Br3 Cl3 Cs2 Zr1 (P1) was studied in HSE06, where its theoretical bandgap energy equals 4.15 eV.